- Amm2 BaTiO3(010) on P4/nmm SnO(001): r2SCAN+rVV10 with HSE06 band edges Ev(BaTiO3) - Ev(SnO) -3.01 eV, Ec(BaTiO3) - Ec(SnO) 0.27 eV